Calculated properties

AgSSb (space group Pnma, #62) / r2SCAN+rVV10 shifted to the HSE06 gap / static index of refraction (electronic only) 3.19 / high-frequency dielectric constant ε_∞ 10.2 / refractive index n (λ = 589 nm) 3.43 / Δn (long-wavelength limit) 0.135 / birefringence value (Δn) at λ = 589 nm 0.356 / energy at which direct absorption first reaches 1 per micrometre 1.08 eV
PuS3Y (space group Pnma, #62) / r²SCAN / VBM offset between the two spin channels 0.83 eV / energy of the other spin channel's band edge above the conduction band minimum 0.26 eV
Cl2Fr2I2Pb (space group I4/mmm, #139) / r2SCAN+rVV10 / minimum lead–chlorine bond distance d_min 2.84 Å / minimum lead–iodine bond distance d_min 3.21 Å / minimum francium–chlorine bond distance d_min 3.76 Å
C16H20Cl2CuN8O6 (space group P-1, #2) / r2SCAN+rVV10 shifted to the HSE06 gap / n(589 nm) at 21° from c 1.56 / refractive index at 589 nm for light polarized at 32° to a 1.85 / n (λ = 589 nm, E at 26° to b) 1.93